Simulation summary

| crystal | space group | functional | heat of formation [eV per atom] |
|---|---|---|---|
| Hg4STe3 | P-4m2 | DFT (PBEsol) | -0.13 |
| Ba2LaRuS3O3 | Fmm2 | r2SCAN meta-GGA | -2.04 |